DFT results

- W (111) (Im3̄m) on top of cubic ZnS (111)A, lattice match 2: r2SCAN+rVV10 (remark: this method failed a lab check: work of separation) work of separation 2.33 J/m²
- cubic LiBr (100) on top of TiO₂ (112) (I4₁/amd): r2SCAN+rVV10 work of separation 0.682 J/m², shortest distance across 1.92 Å, interface dipole -0.609 eV
- orthorhombic ScAlN₂ (110) [wurtzite (10-10)] on top of monoclinic Zn₃Mo₂O₉ (001): r2SCAN+rVV10 work of separation 1.89 J/m², shortest distance across 1.78 Å, interface dipole -0.666 eV
- tetragonal LuVO₄ (100) on top of tetragonal ScVO₄ (100): r2SCAN+rVV10 work of separation 1.67 J/m², shortest distance across 2.14 Å, interface dipole -0.155 eV
- cubic K₂Te (110) on top of cubic CsPbCl₃ (110): r2SCAN+rVV10 work of separation 0.579 J/m², shortest distance across 3.05 Å, interface dipole -0.530 eV
- orthorhombic Ta₃N₅ (001) on top of rhombohedral GeTe (112̄0): r2SCAN+rVV10 work of separation 0.919 J/m², shortest distance across 1.99 Å, interface dipole -1.07 eV
- trigonal MgBr₂ (0001) on top of rhombohedral NaInSe₂ (011̄2): r2SCAN+rVV10 work of separation 0.120 J/m², shortest distance across 3.49 Å, interface dipole -0.112 eV
- cubic CaO (100) on top of cubic Li₂O (111): r2SCAN+rVV10 work of separation 0.526 J/m², shortest distance across 1.98 Å, interface dipole 0.306 eV
- tetragonal MgF₂ (101) on top of tetragonal KAgO (110): r2SCAN+rVV10 work of separation 0.622 J/m², shortest distance across 2.19 Å, interface dipole 2.61 eV
- cubic LaS (100) on top of tetragonal MgSiAs₂ (001): r2SCAN+rVV10 (remark: this method failed a lab check: work of separation) work of separation 1.31 J/m²
- cubic BaSnO₃ (100) on top of cubic MgO (100): r2SCAN+rVV10 work of separation 2.42 J/m², shortest distance across 2.11 Å, interface dipole 0.515 eV
- cubic GaN (110) on top of tetragonal TeO₂ (101): r2SCAN+rVV10 work of separation 1.11 J/m², shortest distance across 1.91 Å, interface dipole 0.586 eV
- tetragonal TlInSe₂ (100) on top of cubic SrF₂ (111): r2SCAN+rVV10 work of separation 0.250 J/m², shortest distance across 3.26 Å, interface dipole 0.290 eV
- orthorhombic InGaN₂ (100) [wurtzite (11-20)] on top of tetragonal AgAuF₄ (100): r2SCAN+rVV10 work of separation 2.33 J/m², shortest distance across 1.82 Å, interface dipole -1.13 eV
- cubic Pt (110) on top of tetragonal TiH₂ (112), lattice match 4: r2SCAN+rVV10 work of separation 4.08 J/m², shortest distance across 1.65 Å, contact potential 2.19 eV
- P63mc PbI2(0001) [4H polytype] on F-43m CdTe(111)A, fit 2: r2SCAN+rVV10 work of separation 0.244 J/m², shortest distance across 3.44 Å, interface dipole -0.353 eV
- hexagonal ZrNi₃ (101̄0) on top of cubic CaO (100): r2SCAN+rVV10 (remark: this method failed a lab check: work of separation) work of separation 1.36 J/m²
- HfO₂ (010) (Pbca) on top of cubic BaSe (100): r2SCAN+rVV10 work of separation 0.819 J/m², shortest distance across 2.54 Å, interface dipole 1.67 eV
- trigonal MgI₂ (0001) on top of rhombohedral Tl₂O (0001): r2SCAN+rVV10 work of separation 0.226 J/m², shortest distance across 3.90 Å, interface dipole -0.160 eV
- R-3m AgScO2(01-12) on Pm-3m SrTiO3(110): r2SCAN+rVV10 work of separation 1.21 J/m², shortest distance across 1.86 Å, interface dipole -0.352 eV
- cubic BaS (100) on top of hexagonal GaN (101̄0): r2SCAN+rVV10 work of separation 0.740 J/m², shortest distance across 2.42 Å, interface dipole -1.66 eV
- cubic Mo (111) on top of orthorhombic YGe (010): r2SCAN+rVV10 work of separation 3.15 J/m², shortest distance across 2.54 Å, contact potential 1.44 eV
- tetragonal ZnSb₂O₆ (100) on top of tetragonal TeO₂ (101): r2SCAN+rVV10 work of separation 0.753 J/m², shortest distance across 1.98 Å, interface dipole 0.788 eV
- P-3m1 CaZn2P2(0001) on P63/mmc InSe(0001): r2SCAN+rVV10 work of separation 0.446 J/m², shortest distance across 2.75 Å, interface dipole 0.549 eV